DFT results

According to HSE06+D3(BJ), Sb2S2Te (R-3m, rhombohedral) (-1.5% isotropic strain within the (0001) plane) has a calculated direct gap Eg,dir of 1.306 eV.
According to HSE06, Cs2ZnF5 (cesium zinc fluoride) (P4/mmm, tetragonal) (under biaxial strain of +2% in the (001) plane, other dimensions fixed) (remark: doubtful: the average over energy may be far from the value at the Fermi level itself, and can even change the other way) has a DOS near EF (about ±0.2 eV) of 0.716 states/eV per atom.
At the PBEsol level, MgZr2N (magnesium zirconium nitride) (R3m, rhombohedral) (remark: without LO-TO splitting) shows an ω_max(Γ) of 530 1/cm.
At the LDA level, YMgNS (R-3m, rhombohedral) shows a directional harmonic mean hole mass ⟨1/mh*⟩⁻¹ of 1.092 m₀.
According to OFR2, TiPdNiSn intermetallic (F-43m, cubic) has an enthalpy of formation of -0.48 eV per atom.
According to HSE06+D3, CdI2-type silicon disulfide (+1% strain applied along the [11-20] axis) has an avg. transverse strain εT of -0.176 %.
At the PBEsol+D3(BJ) level, Mg2SiO4 (Fd-3m) (+3% biaxial strain in the (110) plane) shows a calculated direct gap Eg,dir of 4.438 eV. As measured, unstrained Mg2SiO4 (forsterite, Pnma) has a band gap of 8.7 eV (300 K, normal-incidence specular reflectance).
According to optPBE-vdW, NbMnFeSn (F-43m) has an isotropic shear modulus μ (Hill approximation) of 98.80 GPa, an isotropic Young's modulus in the Voigt–Reuss–Hill (VRH) scheme of 253.7 GPa, a single-crystal elastic constant C11 of 327.2 GPa, a single-crystal elastic constant C12 of 129.5 GPa, a single-crystal elastic constant C44 of 98.77 GPa and a ν_VRH of 0.284.
According to r2SCAN+rVV10, Y2ScInN4 (yttrium scandium indium nitride) (P4/mmm, tetragonal) (remark: doubtful: the gap is so narrow that the bands may be inverted) has a CBM effective mass of 0.06 m₀.
According to r2SCAN+D4, SiSSe (C2/m, monoclinic) (P = 3 GPa) has a calculated direct gap Eg,dir of 2.849 eV.
At the HSE03 level, Pb2GeSn (P3m1) (-2.4% biaxial strain in the (0001) plane) shows a DOS near EF (about ±0.2 eV) of 0.132 states/eV per atom, a total energy per atom referenced to zero strain of 10.86 meV per atom and a direction-averaged in-plane stress σip (positive for tension) of -2.145 GPa.
At the AM05 level, rock-salt SrS (Fm-3m) (+0.8% uniaxial strain along [111]) shows a total energy per atom referenced to zero strain of 0.372 meV per atom and a σ_uniaxial (tensile > 0) of 0.550 GPa.